Compound; Space group; System; Method; Volume per atom [Å^3/atom]
ordered Mg0.5Hg0.5Se; I-42d; +1% strain applied along the [001] axis; PBEsol; 27.5